DFT results

transition-state theory on optB88-vdW//r2SCAN+rVV10 (no better than guessing on published processes) predicts that the initial uptake of bis(2,4-dimethylpentadienyl)ruthenium with no inhibitor on bare Pt(111) versus amorphous SiO2 with 4.1 OH per nm² (precursor at 10 Pa) (remark: r2SCAN+rVV10 missed its lab check on sticking probabilities; first steps on ideal surfaces, not a film's selectivity; one patch of a glass that a learned potential made; the slab has a lower form; this approach missed its lab check on selectivity; uptake on Pt(111) may be too high; uptake on SiO2 is rough) has a log10 of the uptake selectivity for Pt(111) over SiO₂ (ratio of rates) at 250 °C of 4.6 and a log10 of the uptake selectivity for Pt(111) over SiO₂ (ratio of rates) at 350 °C of 4.3.
transition-state theory on rev-vdW-DF2//r2SCAN+rVV10 predicts that RuO4 adsorbed on a full inhibitor layer of butyltrihydroxysilane (bound by Si(nBu)(OH)3 → SiC4H11O3* + ½ H2; 5.4 per nm²) on clean Cu(111) surface (1.48 nm² cell) (remark: not checked against measurements; the reference layer relaxed to a lower form; with estimated vibrations) has an activation energy of non-dissociative desorption at 250 °C (Arrhenius) of 0.26 eV, a log10(k_des/s⁻¹) for molecular desorption at 150 °C of 12.3 and a log10(k_des/s⁻¹) for molecular desorption at 250 °C of 12.9.